Computed values

r²SCAN gives Sr2La2O2S3 (No. 12) an ε_s of 12.

GGA-PBEsol predicts that LaCoP (I41md) (+1.6% biaxial strain in the (001) plane) has a calculated energy gap of 0.0 eV.

HSE predicts that TaNb3Au2 (No. 38) has an E_form of -0.1 eV per atom.

PET-MAD-S 1.6 (machine-learned potential) gives In4As2PSb (I-4) (-1% biaxial strain in the (001) plane) a volume of 29 Å3/atom.

LDA predicts that TlYTe2 (No. 160) has a Hill shear modulus of 20.49 GPa, a VRH Young's modulus of 52.43 GPa, a single-crystal elastic constant C11 of 60.61 GPa, a single-crystal elastic constant C12 of 24.27 GPa, a single-crystal elastic constant C13 of 28.87 GPa and a single-crystal elastic constant C33 of 74.42 GPa.

GAM predicts that Ag2BiAsO6 (No. 5) has a volume of 15 Å3/atom.

SevenNet-0 (machine-learned potential) gives Mg2Nb2S7 (No. 12) a volume of 25 Å3/atom.

PET-OMAD-S (machine-learned potential) predicts that MgSnO3 (R32) has a Hill shear modulus of 77.49 GPa, a VRH Young's modulus of 199.1 GPa, a single-crystal elastic constant C11 of 267.1 GPa, a single-crystal elastic constant C12 of 113.2 GPa, a single-crystal elastic constant C13 of 95.64 GPa and a single-crystal elastic constant C33 of 247.1 GPa.

bond-order (force field) predicts that Cd6Te5Se (No. 8) ((010)-plane biaxial strain: +2.25%, cell clamped out of plane) has a lowest optical-branch frequency at the BZ center (negative for an imaginary mode) of 40.75 cm^-1.

PBEsol+SOC predicts that TiAg2Au (No. 69) has a calculated energy gap of 0.0 eV.

SevenNet-0+D3(BJ) (machine-learned potential) predicts that SiSbH (P3m1) has an E_form of 0.1 eV per atom.

HSE06+D3 predicts that HfMoWO8 (No. 156) (remark: doubtful: the cell and its end members may not have kept one structure) has an E_mix (ref. HfW2O8 and HfMo2O8, both P-3m1) of -1.463 meV/atom.

r2SCAN+D3(BJ) gives rhombohedral selenium (No. 148) a lowest optical-branch frequency at the BZ center (negative for an imaginary mode) of 73.04 cm^-1.

GGA-PBEsol predicts that Cr4Te5Se3 (No. 146) has a magnetization M of 0.8 μB/atom.

GGA-PBEsol predicts that SrZnInAl2 (No. 44) has an E_form of -0.3 eV per atom.

PBEsol+D3(BJ)+U predicts that Ca2EuLa3Zn3In3 (No. 44) has a magnetization M of 0.6 μB/atom.